Within optB86b-vdW, CuSr₂O₃ in Immm is found to have a near-Fermi-level density of states (DOS, window half-width ≈ 0.2 eV) of 0.117 states/eV per atom.
Within DFT-PBEsol, the (0001) surface of Ni3Sn in P63/mmc (6.4 Å film) (remark: doubtful) is found to have a near-Fermi-level density of states (DOS, window half-width ≈ 0.2 eV) of 1.143 states/eV per atom.
A sheet of NbSe2 in P63/mmc (4 layers) was studied in optB88-vdW, where its near-Fermi-level density of states (DOS, window half-width ≈ 0.2 eV) equals 0.948 states/eV per atom.
The (001) surface of FeB-type HfSi in Pnma (12.9 Å film) was studied in DFT-PBEsol, where its near-Fermi-level density of states (DOS, window half-width ≈ 0.2 eV) equals 0.598 states/eV per atom.
Within DFT-r2SCAN, Mo₂Ti in Fmmm is found to have a near-Fermi-level density of states (DOS, window half-width ≈ 0.2 eV) of 0.951 states/eV per atom and an average band velocity magnitude at E_F of 4.922 10⁵ m/s.
Zn₂C(001) in P4₂/mnm (d_slab = 8.2 Å) was studied in optB86b-vdW, where its near-Fermi-level density of states (DOS, window half-width ≈ 0.2 eV) equals 0.225 states/eV per atom.
Within DFT-PBE, L11 CuNi(11-20) in R-3m (d_slab = 7.5 Å) is found to have a near-Fermi-level density of states (DOS, window half-width ≈ 0.2 eV) of 1.011 states/eV per atom, a spin polarization near the Fermi level of -61.34 % and a maximum spin magnetic moment on a single atom of 0.547 μ_B.
Within LDA (VWN), Zn₂CaSb₂ in P-3m1 (remark: doubtful) is found to have a near-Fermi-level density of states (DOS, window half-width ≈ 0.2 eV) of 0.050 states/eV per atom.
CdHgScNa(110) in P4mm (d_slab = 9.8 Å) was studied in revPBE (remark: doubtful), where its near-Fermi-level density of states (DOS, window half-width ≈ 0.2 eV) equals 0.867 states/eV per atom.
Ga₄Na(100) in I4/mmm (d_slab = 8.4 Å) was studied in DFT-r2SCAN (remark: doubtful), where its near-Fermi-level density of states (DOS, window half-width ≈ 0.2 eV) equals 0.362 states/eV per atom.
Within DFT-PBEsol, WC-type NbN(11-20) (d_slab = 10.3 Å) is found to have a near-Fermi-level density of states (DOS, window half-width ≈ 0.2 eV) of 0.468 states/eV per atom.
Ti₃N₂ in R-3c was studied in DFT-PBEsol, where its near-Fermi-level density of states (DOS, window half-width ≈ 0.2 eV) equals 0.416 states/eV per atom.
Within DFT-PBEsol, the (110) surface of bcc Fe in Im-3m (13.8 Å film) is found to have a near-Fermi-level density of states (DOS, window half-width ≈ 0.2 eV) of 1.046 states/eV per atom, a spin polarization near the Fermi level of 25.40 % and a maximum spin magnetic moment on a single atom of 2.443 μ_B.
A (001) thin film of NiSi (ca. 8 Å thick) was studied in DFT-PBEsol, where its near-Fermi-level density of states (DOS, window half-width ≈ 0.2 eV) equals 0.433 states/eV per atom.
PtSb₂(11-20) in P-3m1 (d_slab = 3.9 Å) was studied in DFT-PBEsol, where its near-Fermi-level density of states (DOS, window half-width ≈ 0.2 eV) equals 0.344 states/eV per atom.
RuRe(11-20) in R-3m (d_slab = 8.1 Å) was studied in LDA (VWN), where its near-Fermi-level density of states (DOS, window half-width ≈ 0.2 eV) equals 1.022 states/eV per atom.